- slab model of the tetragonal ZrO2 (110) surface (P42/nmc, free-standing, 6 cation layers), HF adsorbed on both surfaces at 2 per 26 Å² each, indexed to lattice parameters 3.6, 3.6 and 5.2 Å: HSE06 on r2SCAN+rVV10 geometries (remark: not checked against measurements; sensitive to the arrangement of H; the k-mesh can miss a band edge) electron affinity from the bulk CBM, averaged over both surfaces 2.65 eV
- isolated slab with 8 metal-atom layers built from bulk ferroelectric Pca21 Hf0.5Zr0.5O2 in the (011) orientation, c-axis polarization, alternating hafnium and zirconium planes, H2O uptake of 3 per 37 Å² per side: one-shot HSE06 on r2SCAN+rVV10 orbitals and geometries (remark: not checked against measurements; sensitive to the arrangement of H; the k-mesh can miss a band edge) bulk-referenced electron affinity (positive polarization face) 0.48 eV, electron affinity E_vac − EC (bulk EC, surface with negative bound polarization charge) 2.77 eV